Computed values

Mo(110) slab with a p(2×1) array of O adatoms in threefold-coordinated hollows (½ monolayer), surface Mo atom (bonded to 2 O and 10 Mo, and to N of the adsorbate; 1.1 Å below the adsorbate-free surface's top heavy atom) beside the adsorbed product of the step N2H4 → NHNH2* + H* (N2H4 dissociates at a bond to H), at a coverage of 0.89/nm²
functional: r2SCAN ΔSCF on r2SCAN+rVV10 geometries
remark: the product may have lower forms
Mo 3d5/2 binding energy (referenced to the Fermi level, calibrated to one measured line): 228.33 eV
ΔE<sub>B</sub>(Mo 3d5/2) relative to the substrate line: 0.43 eV
Mo 3d5/2 CLS in the initial-state approximation, relative to the substrate peak: 0.49 eV
final-state contribution to the Mo 3d5/2 core-level shift relative to the substrate peak: -0.06 eV